First-principles data

At the rev-vdW-DF2 on r2SCAN+rVV10 geometries level, one In adatom on free-standing monolayer h-BN with a tetravacancy (one N and its three neighbours removed) whose 6 rim atoms each hold one H (remark: the same calculation in r2SCAN+rVV10 missed its lab check) shows an Eb at the lowest-energy site, relative to the free atom (positive = bound) of 0.41 eV, an ETS − E_free atom for penetration through the sheet of 1.25 eV, a most favourable site energy, adatom on the perfect sheet taken as zero of -0.12 eV and an energy relative to an adatom on the pristine sheet at the transition state for passing through of 1.54 eV. According to LAK on r2SCAN geometries, a Zn atom (bonded to 4 O; 3.94 Å from the defect) at interstitial H (charge -1; as a hydroxyl; nearest metals Zn at 2.5 Å, Ga at 2.7 Å, In at 2.9 Å, Ga at 3.3 Å and Ga at 3.6 Å) in low-density a-InGaZnO4 (ρ = 5.24 g/cm³) (remark: such values missed their lab check; a learned potential made the glass; metals trap two of the electrons, and in HSE06 such forms are almost never as stable as charge +1; includes a lasting rearrangement of the glass) has a C_Q (e²qQ/h) of ⁶⁷Zn of 45.3 MHz. According to optB88-vdW//rev-vdW-DF2, the reaction Al(CH3)F2* → Al(CH3)F* + F* on Rh(211) (remark: this method puts whole depositions too far uphill) has an energy of reaction with all species adsorbed separately of 0.77 eV. At the r²SCAN level, an In atom (bonded to 5 O; to 6 O without the defect; 2.84 Å from the defect) at an O vacancy (charge +2; the missing O was bonded to 4 In; nearest metals In at 2.1 Å, In at 2.2 Å, In at 2.4 Å, In at 2.8 Å and Zn at 3.0 Å) in amorphous indium-zinc oxide (1:2 In:Zn) (remark: not checked against measurements; a learned potential made the glass; includes a lasting rearrangement of the glass; without the cell's charged background, about 0.2 eV higher per unit of positive charge; with the core hole its sign may differ) shows an In 1s binding energy shift in the initial-state approximation, relative to the In mean in the pristine film of 0.02 eV and an In 1s binding energy shift without final-state effects, relative to the same atom in the absence of the defect of -0.13 eV.